DFT results

Rb2GaO2F in Pna21 | r²SCAN | hole self-trapping energy 0.73 eV | single-particle level of the hole polaron measured from the VBM 1.76 eV
intermetallic Hf4Pt2In5 in P2/m | r²SCAN | formation energy from the elements -0.6 eV/atom
titanium vanadium molybdenum oxide (TiV4MoO9) in P321 | HSE | average volume per atom 10 Å³ per atom
scandium vanadium nitride (Sc2VN3) in I4/mmm | r²SCAN | average volume per atom 11 Å³ per atom
YZrSiAsS2 in P4/nmm | r²SCAN | average surface energy γ_avg of the Wulff particle 0.74 J/m2 | fractional area of the dominant set of symmetry-equivalent faces on the Wulff polyhedron 43 % | flatness of the minimum-surface-energy crystal shape 1.84 | equilibrium crystal shape (ECS) elongation 1 | Wulff crystal sphericity 0.86 | formation energy of a 5 nm nanoparticle -1.408 eV/atom
ordered Mg0.5Zn0.5Al2O4 in R3m | r²SCAN | calculated min. direct gap 4.71 eV
CsBeSiH5 in C2/m | r2SCANh | formation energy from the elements -0.2 eV/atom
actinium iron antimonide (Ac3Fe2Sb6) in P2/c | r²SCAN | net spin moment 0.0 μB/atom
Tm7P3S6 in P-31m | r²SCAN | modulus of rigidity (G) 47 GPa | Young's modulus 114 GPa
cobalt platinum germanide (CoPtGe2) in P2_1/m | r²SCAN | ρ 11.36 g/cm³ | energy above the convex hull of competing phases -16 meV/atom | cohesive energy per atom 4.85 eV/atom | total DOS at the Fermi energy 0.19 per eV per atom
intermetallic ScZrCoAl3 in P-3m1 | r²SCAN | net spin moment 0.1 μB/atom
gadolinium silver gallium oxide (Gd8AgGa7O24) in P-1 | r²SCAN (remark: the magnetic order is undecided) | highest magnetic moment on any atom 6.87 μB | magnetization 0.00 T | FM stabilisation energy against the most favourable competing order -2 meV per magnetic atom
Co2O3 in C2/m, no spin | r2SCAN+U+rVV10 | formation energy from the elements -0.9 eV/atom
Ta2SiTe2Se2 in P2_1/c | HSE | calculated min. direct gap 0.73 eV | calculated band gap in the presence of spin-orbit coupling 0.24 eV
Na2LiYIn2S6 in C2/m | r²SCAN | ρ 3.73 g/cm³ | energy above the convex hull of competing phases 42 meV/atom | cohesive energy per atom 3.95 eV/atom
Y8Zr4Co5Al in Immm, (010) surface | r²SCAN (remark: on (010), next to Zr) | r2SCAN E_act for surface dissociation of CH4 (gas-phase initial state) 0.42 eV | r2SCAN CH4* dissociation barrier 0.66 eV | r2SCAN transition-state energy for CH4 dissociation 0.42 eV
scandium aluminum oxide (ScAl7O12) in Pc, (010) slab | r²SCAN | E_surf 3.0 J/m2
VCrP in Pnma, (210) surface | r²SCAN | r²SCAN adsorption energy of N -1.89 eV
NaMoO3 in Pnma | r²SCAN | net spin moment 0.0 μB/atom
Hf3GeNbO6(AsO4)3 in Cm, neutral V(O) center | r²SCAN | change in net magnetic moment per vacancy 0.00 μB
MnPd5Cd4 in P4/mmm | r²SCAN | net spin moment 0.0 μB/atom
Ti2GaAl4Ge in Cmmm | GGA-PBEsol | ρ 4.66 g/cm³ | energy above the convex hull of competing phases -4 meV/atom | total DOS at the Fermi energy 0.29 per eV per atom
GaOF in Pnma, H(i) center | the study of a defect in DD-RSH-CAM (with r2SCAN+rVV10's lattice and size correction) | DD-RSH-CAM donor ionization energy of interstitial hydrogen (level below E_C) 1.18 eV | DD-RSH-CAM acceptor ionisation energy of the defect, measured from the valence band edge 6.47 eV | depth of the deepest CTL from the closest band edge (DD-RSH-CAM functional) 1.18 eV | ΔE_form(H_i, q = +1, E_F = E_VBM) from DD-RSH-CAM with a H2(g) reservoir -4.29 eV
CsHfZrTi4GaSi9Te2 in Pmmm | r2SCAN+rVV10 | average volume per atom 18 Å³ per atom
FeCo2 in I4/mmm | r²SCAN | modulus of rigidity (G) 120 GPa | Young's modulus 300 GPa
CoHf(BO3)2 in R-3 | r2SCAN+U | ρ 5.98 g/cm³ | energy above the convex hull of competing phases 22 meV/atom
Sc2IF5 in P4/mmm | r²SCAN | ρ 3.26 g/cm³ | energy above the convex hull of competing phases 39 meV/atom | cohesive energy per atom 5.46 eV/atom
Sn3Si2Te6 in R-3c | HSE | net spin moment 0.0 μB/atom
sodium zinc oxide (Na2Zn3O4) in C2/c | r²SCAN | bulk modulus B_0 74 GPa
antiperovskite Ca3BiN(110) surface | r²SCAN | ionization potential (IP) 2.0 eV
Al in P4_132 | r²SCAN | average surface energy γ_avg of the Wulff particle 0.91 J/m2 | flatness of the minimum-surface-energy crystal shape 1 | equilibrium crystal shape (ECS) elongation 1 | Wulff crystal sphericity 0.99 | formation energy of a 5 nm nanoparticle 0.191 eV/atom [observed: Al (phase not stated): mean surface energy 1.08 J/m² (at melting point)]
LiMg30IrV16O72 in P3 | r²SCAN | net spin moment 0.0 μB/atom